Crystal  Space group  Case  Method  Remark  Formation energy E_f [eV]
Rb2VBr6  Fm-3m  neutral Rb interstitial, 36-atom cell, from the pure elements  PET-OMat-S (machine-learned potential)  -  -1.91
TaWSe2Te2  P3m1  neutral Se-on-Te antisite (site 4 of 4), 36-atom cell, from the pure elements  DFT-r2SCAN  doubtful: it includes the strain energy of another functional's geometry  -0.79
MgScZn3  P21/m  neutral Sc vacancy, 40-atom cell, from the pure elements  SevenNet-l3i5 (machine-learned potential)  -  1.88
ordered PbSe0.375Te0.625  P2/m  neutral Se self-interstitial, 32-atom cell, chemical potentials of the pure elements  DFT-HSE06  doubtful: it includes the strain energy of another functional's geometry  1.55
CaRuPtSi2  I-4m2  neutral Ca self-interstitial, 25-atom cell, chemical potentials of the pure elements  DFT-HSE06  doubtful: it includes the strain energy of another functional's geometry  5.32
InSnBi  P3m1  neutral Bi vacancy, 27-atom cell, chemical potentials of the pure elements  DFT (LDA)  doubtful: it includes the strain energy of another functional's geometry  0.09
FeTa2O6  C2/m  neutral Ta vacancy, 36-atom cell, chemical potentials of the pure elements  MS-PBEl  doubtful: it includes the strain energy of another functional's geometry  8.09
Ta8Nb  I4/mmm  neutral O interstitial, 27-atom cell, Nb-rich  DFT-PBEsol  -  -3.82
HfZr3CN3  Pm-3m  neutral N vacancy, 32-atom cell, from the pure elements  vdW-DF-C09  doubtful: it includes the strain energy of another functional's geometry  4.41
Ba2MoO4  I4/mmm  neutral Mo vacancy, 35-atom cell, chemical potentials of the pure elements  vdW-DF2  doubtful: it includes the strain energy of another functional's geometry  1.83
Hf2ZrN2  R3m  neutral Hf vacancy (site 1 of 2), 35-atom cell, chemical potentials of the pure elements  PET-OMat-S (machine-learned potential)  -  2.44
W2P3  C2/m  neutral O in an interstitial position, W-rich limit, 30-atom supercell  DFT-HSE06  doubtful: it includes the strain energy of another functional's geometry  0.64
Pt4S4Se3Te  Pm  neutral S vacancy (site 3 of 4), 24-atom cell, from the pure elements  r2SCAN+D3(BJ)-ATM  doubtful: it includes the strain energy of another functional's geometry  2.08
K2GeCl6  I4/m  neutral H interstitial, 36-atom cell, from the pure elements  DFT (LDA)  doubtful: it includes the strain energy of another functional's geometry  0.37
Nb5Mo4Al  P4/mmm  neutral C interstitial, 40-atom cell, from the pure elements  N12  doubtful: it includes the strain energy of another functional's geometry  0.37
Fe3ZnAl4  P4/mmm  neutral Al-on-Fe antisite defect (site 1 of 3), 32-atom cell, chemical potentials of the pure elements  MACE-MPA-0 (machine-learned potential)  -  1.25
Y3AlN  Cmcm  neutral Y vacancy (14-fold site), 30-atom cell, chemical potentials of the pure elements  MS-PBEl  doubtful: it includes the strain energy of another functional's geometry  2.71
FePd2Ni5  I4/mmm  neutral Ni vacancy (next to 4 Fe and 8 Ni), 32-atom cell, from the pure elements  MACE-MPA-0 (machine-learned potential)  -  1.72
GaSb  R-3m  neutral Ga-on-Sb antisite defect, Ga-rich limit, 28-atom supercell  DFT-PBEsol  -  0.72
BiVO4  Pnna  neutral O interstitial, 48-atom cell, from the pure elements  BEEF-vdW  doubtful: it includes the strain energy of another functional's geometry  1.46
VPd14Ga  P4/mmm  neutral Pd vacancy (site 2 of 5), 32-atom cell, from the pure elements  DFT-r2SCAN  -  1.09
TiMo2Se2Te4  P3m1  neutral Te vacancy (site 1 of 4), 36-atom cell, chemical potentials of the pure elements  MACE-MPA-0 (machine-learned potential)  doubtful: it includes the strain energy of another functional's geometry  2.13
Au3In  Pm-3m  neutral N in an interstitial position, Au-rich limit, 32-atom supercell  DFT-HSE06  doubtful: it includes the strain energy of another functional's geometry  3.46
Mg3Y3IrPt2  P31m  neutral N in an interstitial position, 27-atom cell, chemical potentials of the pure elements  SevenNet-l3i5 (machine-learned potential)  -  -1.16
VW2MoSi8  P4/mmm  neutral W-on-V antisite, 48-atom cell, from the pure elements  r2SCAN+SOC  doubtful: it includes the strain energy of another functional's geometry  0.31
Na2ThAs2  P-3m1  neutral Na vacancy, 45-atom cell, chemical potentials of the pure elements  DFT-PBEsol  -  1.69
MgCdZn5O7  R3m  neutral O vacancy (site 2 of 7), 42-atom cell, chemical potentials of the pure elements  AM05  doubtful: it includes the strain energy of another functional's geometry  4.46
RhPt2Cu8  C2/m  neutral Rh-on-Cu antisite defect (site 4 of 4), 33-atom cell, chemical potentials of the pure elements  DFT-HSE06  doubtful: it includes the strain energy of another functional's geometry  0.48
SrNiGe2  P2/m  neutral Ni-on-Ge antisite (site 2 of 3), 32-atom cell, from the pure elements  DFT-PBEsol  -  0.98
MnC6N6H8O2  C2/m  neutral O vacancy, 46-atom cell, chemical potentials of the pure elements  rVV10  -  1.93
Y5Pd2Ag  Fmmm  neutral Ag vacancy, 32-atom cell, from the pure elements  DFT-r2SCAN  -  1.60
TaTi2C2Si  P-3m1  neutral N interstitial, 48-atom cell, from the pure elements  DFT-HSE06  doubtful: it includes the strain energy of another functional's geometry  -0.95